According to OFR2, WAu3 in Pmmn (-0.75% uniaxial strain along [010]) has a mean density of states in a window of roughly ±0.2 eV centred on E_F of 1.082 states/eV per atom, a ΔE vs. the undeformed cell of 0.424 meV atom⁻¹ and a uniaxial tensile stress (negative in compression) of -1.023 GPa. At the HSE06 level, Pb6S5Se in C2/m (+1.6% uniaxial strain along [100]) shows a longest Se bond length in the first coordination shell of 3.071 Å and a mean lateral strain ε_lat of -0.474 %.